{"compound": "cubic germanium telluride", "method": "r2SCAN+rVV10", "computed band gap [eV]": 0.1, "experiment": "GeTe (R3m): optical gap = 0.8 eV (crystalline, approximate absorption edge, probably Burstein-shifted above the true gap)"}